DFT results

| formula | symmetry | system | functional | remark | result |
|---|---|---|---|---|---|
| unimolecular decomposition of OsO₃F₂(g) to OsO₃F(g) and F(g) | - | - | r²SCAN-D4//ωB97X-D3(BJ) | not checked against measurements | BDE at 0 K 3.39 eV |
| monoclinic (P21/c) HfO₂ where La and Sc occupy 6.25% and 6.25% of the cation sites and compensating vacancies occupy 3.12% of the O sites | - | stress-free, Hf₂₈La₂Sc₂O₆₂ SQS supercell, one configuration | GGA-PBEsol | not checked against measurements | ⟨ε_∞⟩ 4.89 |
| rearranged configuration of clean monoclinic HfO₂(001) after Cl-for-O substitution (5.7 O nm⁻², 2 Cl per O) | - | removal of one surface atom as HfCl4(g), periodic surface cell, 1.05 nm² in area | r²SCAN+rVV10 | not checked against measurements; a rebuilt layer, which a real surface needn't reach; an upper bound | lowest-energy removal cost among the sites examined, any ligands taken off the surface 2.98 eV |
| overlayer of CHC on Si-terminated TiSi(210) (b < c < a setting) | - | slab area 0.97 × 10⁻¹⁴ cm² per cell | r²SCAN+rVV10//rev-vdW-DF2 | not checked against measurements; the surface itself rearranges; lies above a mixture of thinner and denser layers in rev-vdW-DF2 | average formation energy per adsorbate at a coverage of 5.1 nm⁻², relative to gas-phase CH₄ and H₂ 3.38 eV |
| amorphous In-Zn oxide (In:Zn = 1:3) | - | O atom (neighbours Zn at 1.91 Å (which has 4 O), Zn at 1.92 Å (3 O), Zn at 2.12 Å (5 O), Zn at 2.15 Å (5 O); 3.43 Å from the defect) at an O vacancy (charge +1; the missing O was bonded to 1 In and 3 Zn; nearest metals Zn at 1.9 Å, Zn at 2.0 Å, Zn at 2.4 Å, In at 2.6 Å and Zn at 3.1 Å) | LAK on r²SCAN geometries | a learned potential made the glass; it may ionize in a larger cell; this form is never the stable one in HSE06 | s-channel spin population in the atom's projector augmented-wave sphere 0.002 electrons; n_p↑ − n_p↓ within the atomic PAW sphere 0.034 electrons |
| gas-phase reaction Al(Me-amd)(CH3)2 → Al(CH3)3 + CH3NCNCH3 | - | Me-amd: N,N'-dimethylacetamidinate | optB88-vdW//PBE0-D3(BJ) | the same calculation in ωB97M-V missed its lab check on main-group barriers; the saddle lies below the separated products; a bond opens before this saddle, over an unknown barrier | ΔH‡(298 K), single step 223.6 kJ/mol |
| 1T-HfS2 | P-3m1 | interstitial Ta, with the pure elements as reservoirs | HSE | a lower state may be missing; a hybrid suits this metal reservoir poorly; not checked against measurements | formation energy with the Fermi level at midgap -0.60 eV; most stable charge state with the Fermi level at midgap 3 e; ΔE_f(q = +3) with the Fermi energy at the VBM -3.36 eV; ΔE_f(q = +2) with the Fermi energy at the VBM -2.25 eV; ΔE_f(q = +1) with the Fermi energy at the VBM -0.82 eV; ΔE_f(q = 0) with the Fermi energy at the VBM 0.95 eV |
| aqueous half-reaction [CuF(H2O)5]⁺ + e⁻ ⇌ [CuF(H2O)2] + 3 H2O | - | - | PBE0-D3(BJ)/SMD//B3LYP-D4 with no outer waters and a literature proton hydration energy | the same calculation in ωB97M-V/SMD missed its lab check; the method's mean absolute error on like measurements is 0.38 V | standard-state reduction potential referenced to SHE 0.33 V |
| N(CH3)2 adsorbed on Si-terminated C49-TiSi2(021) (axes a < c < b) | - | - | rev-vdW-DF2 | - | nearest surface Si distance from adsorbate N 1.85 angstrom; nearest surface Ti distance from adsorbate N 2.32 angstrom; d_max(C-H) within the adsorbate 1.10 angstrom; intra-adsorbate C–N bond length 1.48 angstrom |
| N_O in amorphous In-Ga-Zn-O (In:Ga:Zn = 2:1:2) | - | O site originally coordinated by Ga (1.90 Å) and two In (2.04 and 2.11 Å) | HSE | a learned potential made the glass; not checked against measurements, and a related check on crystals missed; a single hole may be bound too weakly; one site in one model | effective U of the defect -0.56 eV |
| gas-phase dissociative electron attachment e⁻ + BCpCl2 → BCl2 + Cp⁻ | - | - | CCSD(T)//ωB97X-D3(BJ) | not checked against measurements | 0 K thermochemical threshold energy 1.88 eV |
| tetragonal ZrO₂ | - | Na in an interstitial position (Naᵢ), atoms exchanged with reservoirs of the pure elements | r²SCAN with HSE06 band edges | a lower state may be missing; not checked against measurements | formation energy with the Fermi level at midgap 1.11 eV; most stable charge state with the Fermi level at midgap 1 e |
| bimolecular gas-phase exchange CrO₂Cl₂ + Al(CH₃)₃ → CrO₂(CH₃)Cl + Al(CH₃)₂Cl | - | - | ωB97M-V//ωB97X-D3(BJ) | - | Eckart tunnelling factor κ at 100 °C for the highest TS 1; Eckart tunnelling factor κ at 200 °C for the highest TS 1; Eckart tunnelling factor κ at 300 °C for the highest TS 1; Eckart tunnelling factor κ at 400 °C for the highest TS 1 |
| ordered Hf₀.₅Zr₀.₅O₂ | Pc | H in an interstitial position paired with H in an interstitial position (Hᵢ–Hᵢ), polar orthorhombic phase, Hf and Zr in alternate (001) planes, charge -1, spin 1/2, about C1 symmetry, nucleus: Zr with 1 H at 2.10 Å and 7 O at 2.10 to 2.37 Å, with the most spin | DD-PBE0 on HSE06 geometries | hardly checked against measurements for such a metal; this charge is never the stable one; much of the isotropic part may be the PAW potential's error; the isotropic part is numerically unsure by about 3 MHz; the orbital term is left out, and may be large; the isotropic part lacks core polarization | ⁹¹Zr Fermi contact term A_iso 32.5 MHz |
| C_N in a stack of (010)-oriented m-ZrO₂ between (001)-oriented TiN electrodes with an O excess of 5.5 nm⁻² | - | outermost electrode layer at interface 1, site coordinated by 5 Ti, 9.2×10¹³ cm⁻² | LAK | one site in one model | carbon Bader charge -1.81 e |
| gas-phase reaction Si(vinyl)4 → SiH(vinyl)3 + C2H2 | - | - | PBE0-D3(BJ) | not checked against measurements | ΔrH(298 K) 201.6 kJ/mol; entropy of reaction, ΔS_rxn (T = 298 K, P = 1 bar) 138 J/(mol K) |
| InGaZnO₄ (amorphous, quench rate = 3 K/ps) | - | In atom (bonded to 6 O at 2.04 to 2.37 Å), no defects, quench #1 | LAK on r²SCAN geometries | such values missed their lab check, which had only other elements; a learned potential made the glass; the sign means little, as η is near 1 | indium-115 quadrupolar coupling C_Q 165 MHz |
| Mg–As pair (neutral atoms, isolated) | - | lowest-lying state found, unrestricted orbitals | scalar-relativistic r²SCAN | - | expectation value of the S² operator with the atoms 0.5 Å apart 0.76; expectation value of the S² operator with the atoms 0.6 Å apart 0.76; expectation value of the S² operator with the atoms 0.7 Å apart 0.76; expectation value of the S² operator with the atoms 0.8 Å apart 0.76; expectation value of the S² operator with the atoms 0.9 Å apart 0.76; expectation value of the S² operator with the atoms 1 Å apart 0.76 |
| AlAs | - | H in an interstitial position paired with Si substituting for Al (Hᵢ–Si(Al)), most stable configuration of each charge state | r²SCAN | not checked against measurements | relaxation volume in charge state 0 -1.7 Å^3; slope of the defect formation energy versus biaxial strain in the (001) plane (tensile positive) for charge state 0 9 meV/%; strain derivative of the defect formation energy under uniaxial tension along [110], charge state 0 4 meV/% |
| Hf(OiPr)4 adsorbed on TiN(111), with a full layer of O in the places of the next N | - | coverage 0.68 per nm², reacted: split into HfC9H21O3 (on O) and C3H7O (on Ti), 1 Hf-O bond opened | rev-vdW-DF2 | not checked against measurements; an idealized termination; counts from the monomer, though the vapour can be largely dimers; other products may be lower | energy of reactive adsorption from the gas phase, negative for exothermic adsorption -2.56 eV |
| clean Co(0001) | - | B atom (in BCl; bonded to Cl, and to 3 Co of the surface) of reacted BCl3 (split into BCl (on Co) and 2 × Cl (on Co)), adsorbate coverage of 1.19 per nm² | r²SCAN on r²SCAN+rVV10 geometries | other products may be lower | ground-state q_Bader(B) 0.58 e; Bader charge on core-ionised B, counting the hole's positive charge -0.38 e; local spin moment m_s(B) in the ground state -0.13 μB; B local magnetic moment (spin part, with core hole) -0.10 μB; adsorbate Bader electron gain in the core-hole state (overstates charge transfer) 1.46 |
| CH3CHC(O)CHCCHCHC adsorbed on Ru(0001) | - | - | RPBE//rev-vdW-DF2 | the same calculation in rev-vdW-DF2 missed its lab check | formation energy taking CH₄(g), H₂O(g) and H₂(g) as reference states 9.64 eV |
| interstitial O atom at the Σ11 (113)[11̄0] symmetric tilt boundary of fluorite-structured NiSi₂ | - | one solute per 0.72 nm² of boundary area | r²SCAN | not checked against measurements | change in Griffith work of interfacial separation per solute atom (Rice-Wang, negative if embrittling), solute at the energetically preferred site on either fracture surface -0.56 eV; ΔW_sep per unit area with the solute on its preferred fracture surface, at the most stable site -0.12 J/m²; surface segregation energy from an interstitial site in bulk NiSi₂, solute at its most stable site on either fracture surface (negative if bound) -2.32 eV |
| monoclinic ZrO₂, space group P21/c, with Ce substituted on 12.5% of the cation sublattice | - | film constrained in plane to the (111) net of the polar phase, biaxially strained by +2%, own lowest-energy orientation, alloy modeled by one Zr₂₈Ce₄O₆₄ SQS | LDA | not checked against measurements | shortest lattice parameter of the pseudocubic cell 4.988 angstrom; median of the three pseudocubic lattice parameters 5.108 angstrom; largest of the three pseudocubic cell lengths 5.338 angstrom |